Simulation summary

crystal; space group; case; functional; remark; average phonon-defect relaxation rate 1/τ at 2 THz, force-constant change only [ns⁻¹]; average phonon-defect relaxation rate 1/τ at 3 THz, force-constant change only [ns⁻¹]; average phonon-defect relaxation rate 1/τ at 4 THz, force-constant change only [ns⁻¹]; average phonon-defect relaxation rate 1/τ at 6 THz, force-constant change only [ns⁻¹]; average phonon-defect relaxation rate 1/τ at 8 THz, force-constant change only [ns⁻¹]; average phonon-defect relaxation rate 1/τ at 12 THz, force-constant change only [ns⁻¹]
3C-SiC; F-43m; Sr on Si's site, charge +2, 2 unpaired electrons, no free-carrier scattering, 1e20 defects/cm³; r2SCAN + T-matrix and Boltzmann transport; "this method missed its lab check on dopants that give free carriers; the defect's scattering is probably a little low; leaves out scattering by the defect's spin or reorientation"; 1.3; 9.3; 70; 230; 140; 93
MgO; Fm-3m; Y on Mg's site, charge +1, no free-carrier scattering, 1e20 defects/cm³; HSE06 (partly with r2SCAN force constants) + T-matrix and Boltzmann transport; "the same calculation in r2SCAN missed its lab check on dopants that give free carriers; the defect's scattering is probably a little low"; 0.059; 0.54; 2.4; 16; 83; 180